Computed values

InGaZnO4 [P2/m], interstitial H next to interstitial O, Ga and Zn ordered in rows, charge -1, C1 but nearly Cs symmetry, atom: the defect's H, with 1 O as neighbours by DFT (r2SCAN) (remark: the defect has a further local mode, which wasn't calculated) → highest single-atom vibrational wavenumber with all other atoms frozen 3689 1/cm, single-atom vibrational frequency along the axis of intermediate stiffness with all other atoms frozen 796 1/cm, lowest principal Einstein frequency of the atom with the rest of the lattice held fixed 653 1/cm
α-Al₂O₃(0001) (hydroxylated, bridging OH: 15.3 nm⁻²), band of the antisymmetric deformation of CH3 bonded to O (6 modes per cell) at the reacting site after the step O-H* + Hf(OMe)4 → O-Hf(OMe)3* + MeOH, cell covering 1.4 square nanometres by DFT (PBEsol) (remark: not checked against measurements; the product may have lower forms) → out-of-plane IR intensity per cell 3.5 km/mol
hafnon (hafnium silicate), Al incorporated on the Hf sublattice, under the most favourable growth conditions for the dopant, Δμ_Al = -6.64 eV and Δμ_Hf = -9.45 eV relative to the elemental phases by r²SCAN with HSE06 band edges (remark: not checked against measurements) → ΔEf(q = +1) with the Fermi energy at the VBM 3.19 eV, ΔEf(q = -1) with the Fermi energy at the VBM 4.89 eV, formation energy for EF in the middle of the band gap 1.27 eV
bare Cu(111), reaction Hf(MeCp)2Me(OMe) → Hf(MeCp)2(OMe)* + Me* (Hf(MeCp)2Me(OMe) = methoxo(methyl)bis(methylcyclopentadienyl)hafnium) at a full inhibitor layer of acetic acid (bound by AcOH → C2H3O2* + ½ H2; 6.7 per nm²), 1.48 nm² cell, gas at 10 Pa by transition-state theory on r²SCAN+rVV10 (remark: not checked against measurements; a higher saddle may lie on the way; a lower path may exist; a product has no bond to the surface, and might desorb; an unconfirmed saddle; its electronic state is in doubt; the inhibitors move aside, over an unknown barrier; the product can fall back, so it assumes a further step that takes 1 s; with estimated vibrations) → log10(net TOF / s⁻¹) at 150 °C, without competing reactions -29.4, log10(net TOF / s⁻¹) at 250 °C, without competing reactions -24.5, log10(net TOF / s⁻¹) at 350 °C, without competing reactions -21.9
aqueous [Co(CH2N5)2(H2O)4], octahedral, quartet, ligand bound by 2 ring N; ligand, in any protonation state: 5-aminotetrazolate by B3LYP-D4/C-PCM with no outer waters → O–H bond length of the H with the most positive partial charge 0.970 Å, zero point energy EZP 542.4 kJ mol⁻¹, Co coordination number 6
a shorted capacitor of polar (Pca21) Hf0.5Zr0.5O2 (001) between W(110) electrodes, 8 cation planes thick, ordered alloy, bcc W strained to fit the film, abrupt single-domain model, polarization counted from cubic fluorite, with 1/2 O removed and 1/2 F added for each outermost cation at its top interface, polarized toward the top interface, at the interface that the polarization points toward by r²SCAN+rVV10 (remark: not checked against measurements) → 2D density of Zr(film)···W(electrode) close contacts 17.7 per nm², minimum distance between Zr in the film and W in the electrode 2.81 Å, average Zr–W contact length (Zr in the film, W in the electrode) 3.39 Å, 2D density of Hf(film)···W(electrode) close contacts 16.4 per nm², minimum distance between Hf in the film and W in the electrode 2.83 Å, average Hf–W contact length (Hf in the film, W in the electrode) 3.36 Å
indium gallium oxide (amorphous, 1 In per 1 Ga), O atom (bonded to 2 Ga; 3.69 Å from the defect) at an O vacancy (charge 0; the missing O was bonded to 3 In; nearest metals In at 1.8 Å, In at 2.0 Å, In at 2.0 Å, Ga at 3.2 Å and In at 3.6 Å) by LAK on r²SCAN geometries (remark: such values missed their lab check; a learned potential made the glass) → C_Q(¹⁷O) -5.04 MHz
TaC (tantalum carbide) [Fm3̄m, cubic], Ni dissolved, element-rich limits at μi = μi(pure element) or where a vacancy formation energy reaches zero, other compounds neglected by DFT (r2SCAN) (remark: this method missed its lab check) → Q (V_C mechanism, equilibrium, Ta-rich, from the most stable site) 2.66 eV, activation energy for C-vacancy-mediated diffusion at equilibrium under C-rich conditions, referenced to the most stable site 3.76 eV
the gas-phase ligand exchange HfCl4 + AlH3 → HfHCl3 + AlH2Cl by ωB97X-D3(BJ) → length of the newly formed Hf–H bond in the first product 1.83 Å, Mayer bond order (MBO) of the newly formed Hf–H bond in the first product 0.98, Hf Hirshfeld charge (first product) 0.66 e, length of the new aluminum–chlorine bond in the second reaction product 2.10 Å, Mayer bond order of the new Al-Cl bond in the second product 1.18, net charge on Al in the second product from Hirshfeld population analysis 0.52 e
V_O+2H complex in a-InGaZnO (In:Ga:Zn = 3:1:2), 7 potential electron traps sampled, Fermi level at the conduction band bottom by HISS (remark: a learned potential made the glass; not checked against measurements) → percentage of sites favoring the +2 charge state energetically 100 %
chlorinated m-HfO₂(1̄11), terminal Cl 2.3 nm⁻², bridging Cl 6.9 nm⁻², etch step *HfCl2 + *O + HF(g) + H2O(g) → *HfCl2-F + *O-H + H2O(g) (HF splitting its H-F bond over HfCl2 and O, with H2O as the proton's relay), at a site where one Hf atom starts bonded to O at 1.98, O at 2.03, O at 2.06, O at 2.17, O at 2.31, Cl at 2.42, Cl at 2.73 Å, 1.31 nm² cell by RPBE//r²SCAN+rVV10 (remark: not checked against measurements; a barrierless path may exist; a better way to the gas may need less; a higher saddle may lie on the way; includes the strain of a crowded layer) → overall activation energy with desorption included, taken as the largest climb from any state to a later one 2.11 eV
an isolated pair of neutral Mg and Xe atoms, lowest electronic state found, positive if the Xe end is positive by scalar-relativistic r²SCAN → μ at 0.2 Å separation 4.61 D, μ at 0.25 Å separation 2.92 D, μ at 0.3 Å separation 0.17 D, μ at 0.35 Å separation -0.56 D, μ at 0.4 Å separation -2.34 D, μ at 0.45 Å separation -1.37 D
TiBe [Pm3̄m, cubic] by PBEsol + Boltzmann transport with electron-phonon scattering (remark: the same calculation in r2SCAN missed its lab check on Hall coefficients for a constant mean free path) → low-field Hall coefficient R0 at T = 295 K 17.5 ×10⁻¹⁰ m³/C, 295 K carrier Hall mobility (phonon scattering only) 75 cm² V⁻¹ s⁻¹
gaseous Co(SiCl3)(CO)2, name: dicarbonyl(trichlorosilyl)cobalt by PBE0-D3(BJ)//ωB97X-D3(BJ) (remark: not checked against measurements; a ground state's spin is unsure) → vertical IP 8.31 eV, AIE 7.21 eV, vertical electron affinity 1.60 eV, EA_ad 2.65 eV
GaN (gallium nitride) [P6₃mc, hexagonal], ordered alloy with Al substituting for 1 of 8 Ga atoms, WZ structure, P3m1 Ga₇AlN₈ cell, charge state q = 0, (101̄0)[1̄21̄0] shear loading, other σij = 0 by HSE06 on r²SCAN geometries (remark: on a coarse k-mesh that may miss the band edges) → band gap at the r2SCAN peak stress (highest occupied to lowest unoccupied level, zero if the solute adds carriers) 2.58 eV
gaseous BBr3(NCMe)⁺, doublet, cation of: (acetonitrile)tribromoboron by ωB97X-D3(BJ) → largest bromine–boron–nitrogen bond angle 112 deg
the gas-phase dissociative ionization e⁻ + MgCp(SH) → Mg(SH)⁺ + Cp + 2 e⁻ by CCSD(T)//ωB97X-D3(BJ) (remark: not checked against measurements) → thermochemical reaction threshold ΔE(0 K) 10.94 eV
clean Ru(0001), reaction Zr(NMe2)4 → C8H23N4Zr* + H* (by C-H scission; Zr(NMe2)4 = tetrakis(dimethylamido)zirconium), cell footprint 1.01 nm² by RPBE//r²SCAN+rVV10 (remark: not checked against measurements) → reaction energy from the separated reactants to the adsorbed products -0.04 eV
gaseous MoF3(NH2)⁻, quartet, anion of: amidotrifluoromolybdenum by ωB97X-D3(BJ) → E_ZPE 0.818 eV, lowest harmonic frequency 28 1/cm, maximum harmonic wavenumber ν̃_max 3643 1/cm
amorphous Ta₂O₅ with 4.7×10¹⁴ OH/cm², reaction O-H* + Ru(EtCp)2 → O-Ru(EtCp)* + EtCpH (Ru(EtCp)2 = bis(ethylcyclopentadienyl)ruthenium) at a full inhibitor layer of butanethiol (bound by BuSH + OH* → C4H9S* + H2O; 3.1 per nm²), cell footprint 1.27 nm² by rev-vdW-DF2//r²SCAN+rVV10 (remark: not checked against measurements; one patch of a glass that a learned potential made; the separated products may be too high; the slab has a lower form) → ΔE, separated reactants → separated products 1.09 eV
indium zinc oxide (amorphous, 1 In per 1 Zn), O atom (bonded to 2 In and 2 Zn at 2.00 to 2.32 Å), non-defective cell, melt-quench realization 2 by r²SCAN with semicore states (remark: such values missed their lab check; a learned potential made the glass) → C_Q(¹⁷O) -2.46 MHz
Mg2Ni3P [R-3m] by DFT (r2SCAN) (remark: not checked against measurements) → combined area of the spin-up and spin-down Fermi surfaces 29.3 Å⁻², mean Fermi velocity vF 5.36 ×10⁵ m/s, density of states at the Fermi level 0.516 states/(eV atom)
amorphous In-Ga-Zn oxide (In:Ga:Zn = 5:1:3), O atom (bonded to 4 In at 2.12 to 2.19 Å), defect-free, quenched sample 4 by r²SCAN with semicore states (remark: such values missed their lab check; a learned potential made the glass) → C_Q(¹⁷O) 2.60 MHz
the gas-phase protolysis Ir(MeCp)(cod) + CH3OH → Ir(CH3O)(cod) + MeCpH, MeCpH: 1-methylcyclopentadiene, cod: 1,5-cyclooctadiene by transition-state theory with Eckart tunneling on PBE0-D3(BJ)//ωB97X-D3(BJ) (remark: the same calculation in ωB97M-V missed its lab check on rates; part of the path wasn't followed, so the barrier may be higher) → log₁₀ of the second-order rate constant (cm³ molecule⁻¹ s⁻¹) in the infinite-pressure limit at 100 °C -34.1, log₁₀ of the second-order rate constant (cm³ molecule⁻¹ s⁻¹) in the infinite-pressure limit at 200 °C -28.5, log₁₀ of the second-order rate constant (cm³ molecule⁻¹ s⁻¹) in the infinite-pressure limit at 300 °C -25.0, log₁₀ of the second-order rate constant (cm³ molecule⁻¹ s⁻¹) in the infinite-pressure limit at 400 °C -23.0
slab of Ge(111) whose top-layer atoms are each capped with one H, etch step (*Ge)3GeH + HF(g) + H2O(g) → (*Ge)2GeHF + *GeH + H2O(g) (HF breaking the Ge-Ge back bond, with H2O as the proton's relay), computational cell spanning 1.25 nm² in the surface plane by r²SCAN+rVV10 (remark: its k-points omit Γ, so the gap may be too wide) → lowest unoccupied eigenvalue of the reacted slab, referenced to the vacuum level, with no gas-phase products present -3.39 eV
the reaction Al(C2H5)Cl2* → AlCl2* + C2H5* on Al-terminated θ-CuAl2(001) by harmonic transition-state theory on rev-vdW-DF2 (remark: this method missed its lab check on barriers) → log₁₀ of the forward rate constant kf (s⁻¹) at 200 °C 5.3, log₁₀ of the forward rate constant kf (s⁻¹) at 300 °C 6.5, log₁₀ of the forward rate constant kf (s⁻¹) at 400 °C 7.3, log10 of the reverse rate coefficient in s⁻¹ per surface site at 300 °C, for unit coverages of the reacting species 7.7, log10 of the reaction probability per incident gas molecule at 300 °C 0.0
gaseous Hf(EtCp)(NMe2)2, name: bis(dimethylamido)(ethylcyclopentadienyl)hafnium by binary-encounter-Bethe (BEB) theory on Hartree-Fock orbitals with an ωB97M-V threshold (remark: not checked against measurements; Hartree-Fock's electronic state may differ from DFT's) → total electron-impact ionization cross section at 8 eV 0.910 Å², total electron-impact ionization cross section at 10 eV 2.09 Å², total electron-impact ionization cross section at 12 eV 3.81 Å², total electron-impact ionization cross section at 15 eV 6.96 Å², total electron-impact ionization cross section at 20 eV 14.3 Å², total electron-impact ionization cross section at 30 eV 25.4 Å²
reaction Ti(CH3)(Cp)* → Ti(CH3)* + (Cp)* on Al-terminated Al3Ti(110) by rev-vdW-DF2 (remark: the saddle has no imaginary mode on a rigid slab; a much lower path may exist; DFT didn't follow the whole path) → dTS(Ti-C), breaking bond 4.16 Å, net Bader charge of the adsorbate at the transition state -0.33 e, ΔE_ZPE‡ for the forward reaction -0.10 eV
polar orthorhombic Hf₀.₅Zr₀.₅O₂ (S.G. 29, Pca21), 1.56% O site vacancies, uncompensated, zero stress, one Hf₁₆Zr₁₆O₆₃ SQS supercell, coherent switching path through the t-phase by HSE06 on r²SCAN+rVV10 geometries (remark: not checked against measurements) → transition-state energy for polarization switching, relative to the initial polar state 58.1 meV per formula unit
ZrSiO₄ (zirconium silicate) [I4₁/amd, tetragonal], Si-site vacancy, ground-state structure at each charge state q by hybrid DFT (HSE06) (remark: the same atoms are lower as another defect; a doubtful state; the supercell may bias an open shell's anisotropy; not checked against measurements) → change in defect formation energy at -1.5% volumetric strain under hydrostatic deformation, charge state 0 91 meV, change in defect formation energy at +1.5% volumetric strain under hydrostatic deformation, charge state 0 -119 meV, formation enthalpy change of the defect in charge state 0 with -2% equibiaxial strain in the (001) plane 164 meV, formation enthalpy change of the defect in charge state 0 with +2% equibiaxial strain in the (001) plane -292 meV, ΔE_form (-1% strain, uniaxial stress ∥ [100], q = 0, most stable orientation) 35 meV, ΔE_form (+1% strain, uniaxial stress ∥ [100], q = 0, most stable orientation) -74 meV
zinc-blende InSb [F-43m], Sn on In's site by r²SCAN+rVV10 with HSE06 band edges + a hydrogenic model with r²SCAN's band mass (remark: an unsure finite-size correction; spin-orbit coupling matters here, and is left out; this method missed its lab check) → (0/1+) defect level above the top of the valence band 0.36 eV, (0/1+) defect level below the bottom of the conduction band 0.00 eV
clean AlN(112̄0) slab, neutral Ge atom on Al's site, calculated in a cell of 1.07 square nanometers by r²SCAN+rVV10 (remark: this method missed its lab check; the reference has a trapped carrier, so it depends on that one's depth) → segregation energy from the fifth atomic layer to the top atomic layer (negative if favourable) -2.30 eV, segregation energy from the fifth atomic layer to the second atomic layer (negative if favourable) -0.70 eV, segregation energy from the fifth atomic layer to the third atomic layer (negative if favourable) -0.51 eV, segregation energy from the fifth atomic layer to the fourth atomic layer (negative if favourable) -0.21 eV